Computed values

Mn3Si (trimanganese silicide) [Pm-3m] was studied in RPA@PBEsol (remark: doubtful: it includes the strain energy of another functional's geometry), where its enthalpy of formation equals -0.18 eV atom⁻¹. In the lab, Mn3Si (Fm-3m) shows a formation enthalpy of -114 kJ/mol (298 K).

In3TeSeS2 [P1] was studied in r2SCAN meta-GGA, where its mean density of states in a window of roughly ±0.4 eV centred on E_F equals 0.206 states/eV per atom and its relative energy vs. the P-1 ordering with 80% heteroatomic pairs equals 1.680 meV/atom.

Within HSE06 hybrid DFT, BSiAsN4 [R3] (on the lattice of BSiPN4) is found to have a theoretical band gap of 5.94 eV.

Within HSE06 hybrid DFT, Sr2IrInO6 [C2/m] is found to have a total magnetic moment per atom of 0.20 μB/atom.

TaNi4Al5 [P4/mmm] was studied in MACE-MPA-0 (machine-learned potential), where its V/N equals 12.9 Å^3/atom.

Within vdW-DF2, SrFe2Se6 [P-31m] (remark: doubtful: the cell's symmetry or starting geometry may have kept it from a lower structure) is found to have a total magnetic moment per atom of 0.43 μB/atom.

weberite-type Na2NiCrF7 was studied in r2SCAN meta-GGA, where its total magnetic moment per atom equals 0.45 μB/atom.

CaAu3Ni2 [P6/mmm] was studied in r2SCAN meta-GGA, where its D_calc equals 11.64 g cm⁻³, its avg. NN distance r_NN equals 2.686 angstrom, its cell parameter a equals 5.483 angstrom, its c lattice constant equals 4.100 angstrom and its mean distance between the calcium site and the 18 closest atoms equals 3.337 angstrom.

Within r2SCAN+SOC, Nb3AlN2 [P6_3/mmc] (under biaxial strain of -3% in the (0001) plane) is found to have a mean density of states in a window of roughly ±0.4 eV centred on E_F of 0.545 states/eV per atom, a strain-induced change in total energy of 1.501 meV/atom and an avg. in-plane stress (+ = tension) of -0.007 GPa.

Within PBEsol+DMFT, MnRu2Ga [R-3m] (+1.5% equibiaxial strain in (10-10), other strain components zero) is found to have a largest persistent d-electron local moment in the paramagnet of 2.925 μB and a largest instantaneous d-shell magnetic moment of 3.235 μB.

double perovskite Ba2MgUO6 (under biaxial strain of +2% in the (111) plane) was studied in PET-OMat-S+D3(BJ) (machine-learned potential), where its V/N equals 15.3 Å^3/atom.

Within r2SCANh, Li2CeN2 [P-3m1] is found to have a theoretical E_g^dir of 2.524 eV.

GaAl5P4As2 [Cm] (under biaxial strain of +1% in the (001) plane) was studied in DFT-LDA, where its CBM effective mass equals 0.24 m₀.

β-molybdenum monoboride [Cmcm] (under biaxial strain of +1% in the (100) plane) was studied in HSE06 hybrid DFT, where its mean density of states in a window of roughly ±0.2 eV centred on E_F equals 0.347 states/eV per atom, its ⟨v_F⟩ equals 7.258 10⁵ m/s, its strain-induced change in total energy equals 4.228 meV/atom and its avg. in-plane stress (+ = tension) equals 6.652 GPa.

Within HSE12, CuCdGaS3 [Cc] (P1 ordering, 71% unlike pairs) is found to have a theoretical band gap of 1.90 eV.

HfSiO4 [I41/amd] (+1.5% uniaxial strain along [110]) was studied in HSE06@PBE, where its theoretical E_g^dir equals 7.826 eV.